DFT results

r2SCAN gives a (100) film of YLaMg (with a thickness of about 8 Å) a density of states within about 0.2 eV of the Fermi level of 1.200 states/eV per atom.

optPBE-vdW gives Ni₂CoRu in R-3m, rhombohedral a density of states within about 0.2 eV of the Fermi level of 1.368 states/eV per atom, a mean Fermi velocity of 2.832 10⁵ m/s, a spin polarisation near the Fermi level of -33.74 % and a largest spin moment on one atom of 1.633 μB.

r2SCAN predicts that a (101) film of Mg4GaSn (about 11 Å thick ({111} on the underlying cubic axes)) (remark: doubtful) has a density of states within about 0.2 eV of the Fermi level of 0.470 states/eV per atom.

vdW-DF3-opt1 predicts that the (10-10) face of IrRu₃ in P6₃/mmc, hexagonal (9.3 Å slab) (remark: doubtful) has a density of states within about 0.2 eV of the Fermi level of 1.405 states/eV per atom.